DFT results

amorphous HfO2 with 6.7 OH per nm², reaction [C3H4F3S]* + HfCl4 → Cl* + [C3H4F3S]HfCl3 at a full inhibitor layer of CF3C2H4SH (bound by CF3C2H4SH + OH* → C3H4SF3* + H2O; 3.3 per nm²), 1.19 nm² cell, gas at 10 Pa; transition-state theory on HSE06-D3(BJ)//r2SCAN+rVV10 (remark: not checked against measurements; from a constrained structure, not a true saddle; in the adsorbed product the ligand only bridges to the surface; one patch of a glass that a learned potential made; the constraint may raise the top; the products lie above the transition state; the separated products may be too high; with estimated vibrations); common logarithm of the net per-site reaction rate in s⁻¹ at 150 °C, competition from other reactions ignored: 1.1; common logarithm of the net per-site reaction rate in s⁻¹ at 250 °C, competition from other reactions ignored: 3.4; common logarithm of the net per-site reaction rate in s⁻¹ at 350 °C, competition from other reactions ignored: 3.3
clean TiN(100) surface, reaction [CH3O]* + Ru(chd)(CO)3 → [CH3O]Ru(chd)(CO)2* + CO (Ru(chd)(CO)3 = tricarbonyl(1,3-cyclohexadiene)ruthenium) at a full inhibitor layer of trimethoxy(propyl)silane (bound by Si(nPr)(OMe)3 → SiC5H13O2* + CH3O*; 1.7 per nm²), less one molecule per cell,, 1.78 nm² supercell, gas pressure 10 Pa; transition-state theory on rev-vdW-DF2//r2SCAN+rVV10 (remark: not checked against measurements; a spectator ligand has slipped on or left its metal; with estimated vibrations); common logarithm of the net per-site reaction rate in s⁻¹ at 150 °C, competition from other reactions ignored: -28.0; common logarithm of the net per-site reaction rate in s⁻¹ at 250 °C, competition from other reactions ignored: -23.2; common logarithm of the net per-site reaction rate in s⁻¹ at 350 °C, competition from other reactions ignored: -19.9
α-cristobalite SiO2(101) with 4.9 single silanols per nm², reaction O-H* + HfCl4 → O-HfCl3* + HCl at a full inhibitor layer of (dimethylamino)trimethylsilane (bound by SiMe3(NMe2) + H* → SiC3H9* + C2H7N; 2.5 per nm²), less one molecule per cell,, 1.63 nm² cell; r2SCAN+rVV10 (remark: not checked against measurements); E(separated products) − E(separated reactants): -0.16 eV
pristine W(110), reaction [C6H6N]* + WF6 → F* + [C6H6N]WF5* at a full inhibitor layer of aniline (bound by aniline → C6H6N* + ½ H2; 2.7 per nm²), 1.48 nm² supercell, gas pressure 10 Pa; transition-state theory on rev-vdW-DF2//r2SCAN+rVV10 (remark: not checked against measurements; from a constrained structure, not a true saddle; the adsorbed precursor is ionized, so this holds only at about one per cell; with estimated vibrations); Arrhenius parameter E$_a$ for the rate constant from the adsorbed state at 400 °C: 1.28 eV; log10(k/s⁻¹) from the adsorbed state at 400 °C: 2.6; log10 of the site-normalized forward reaction rate in s⁻¹ at 400 °C, treating the reaction as irreversible: -2.5
pristine Cu(111), reaction Ru(tmm)(CO)3 → Ru(tmm)(CO)2* + CO* (Ru(tmm)(CO)3 = tricarbonyl(trimethylenemethane)ruthenium) at a full inhibitor layer of ethanol (bound by EtOH → C2H5O* + ½ H2; 4.7 per nm²), 1.48 nm² supercell, gas pressure 10 Pa; transition-state theory on rev-vdW-DF2//r2SCAN+rVV10 (remark: not checked against measurements; the inhibitors move aside, over an unknown barrier; the top may be a constrained point on the way into the layer; with estimated vibrations); log10(k/s⁻¹) from the adsorbed state at 250 °C: -1.8; base-10 logarithm of the reverse rate coefficient in s⁻¹ at 250 °C: 7.4; log10 of the site-normalized forward reaction rate in s⁻¹ at 250 °C, treating the reaction as irreversible: -13.4
pristine Ru(0001), reaction Ru(tmm)(CO)3 → C7H5O3Ru* + H* (by C-H scission; Ru(tmm)(CO)3 = tricarbonyl(trimethylenemethane)ruthenium) at a full inhibitor layer of pinacolborane (bound by HBpin → BC6H12O2* + ½ H2; 2.5 per nm²), 1.57 nm² periodic slab model; rev-vdW-DF2//r2SCAN+rVV10 (remark: not checked against measurements; the inhibitors move aside, over an unknown barrier; the top may be a constrained point on the way into the layer); apparent barrier (transition state vs. separated reactants): 1.57 eV; shift of the transition-state energy by the inhibitor, inhibited less uninhibited surface, each at its best site: 4.61 eV